DFT results

We ran rev-vdW-DF2 on CH2CHCCH on (010)-oriented NiSi with a mixed Ni/Si terminating layer (crystal axes chosen so that b < a < c) and found that its shortest bond from adsorbate C to surface Si is 1.86 Å, its shortest bond from adsorbate C to surface Ni is 2.12 Å, its C-H bond length within the adsorbate is 1.10 Å and its longest C-C bond length within the adsorbate is 1.50 Å.